ordered AlAs0.5Sb0.5 in R3m, no. 160 / DFT (r2SCAN) / lattice constant a: 4.192 Å / lattice constant c: 41.15 Å / density: 3.988 g/cm³ / mean distance to the nearest neighbour: 2.529 Å
CoAu2CuSn2 in Immm / DFT (PBEsol) (remark: not the ground state) / lattice constant a: 3.876 Å / lattice constant b: 4.178 Å / lattice constant c: 12.76 Å / density: 12.12 g/cm³ / mean distance to the nearest neighbour: 2.655 Å / shortest distance from Sn to its first shell of neighbours: 2.712 Å
ordered Ga0.8Al0.2P0.6As0.4 in R3m, no. 160 / DFT (r2SCAN) / lattice constant a: 3.918 Å / lattice constant c: 48.00 Å / density: 4.283 g/cm³ / mean distance to the nearest neighbour: 2.380 Å / shortest distance from Ga to its first shell of neighbours: 2.358 Å / longest distance from Ga to its first shell of neighbours: 2.450 Å
Ru2IrAg in Pmmm, no. 47 / DFT (r2SCAN) / lattice constant a: 2.694 Å / lattice constant b: 3.874 Å / lattice constant c: 5.597 Å / density: 14.28 g/cm³ / mean distance to the nearest neighbour: 2.618 Å
YCuIn5 in P4/mmm, no. 123 / DFT (r2SCAN) / lattice constant a: 4.637 Å / lattice constant c: 7.530 Å / density: 7.451 g/cm³ / mean distance to the nearest neighbour: 2.897 Å
Cu2CdGeS2Se2 in Fmm2, -3.6% biaxial strain in the (001) plane / hybrid DFT (HSE06) / lattice constant a: 7.672 Å / lattice constant b: 7.734 Å / lattice constant c: 11.37 Å / density: 5.259 g/cm³ / mean distance to the nearest neighbour: 2.323 Å / shortest distance from S to its first shell of neighbours: 2.251 Å
KNa2CuO2 in I4/mmm, no. 139 / DFT (r2SCAN) / lattice constant a: 4.611 Å / lattice constant c: 9.140 Å / density: 3.087 g/cm³ / mean distance to the nearest neighbour: 2.141 Å
IrPt2Al2 in P-3m1, no. 164, at 20 GPa / DFT (r2SCAN) / lattice constant a: 4.001 Å / lattice constant c: 5.025 Å / density: 15.17 g/cm³ / mean distance to the nearest neighbour: 2.447 Å / shortest distance from Al to its first shell of neighbours: 2.441 Å / longest distance from Al to its first shell of neighbours: 2.904 Å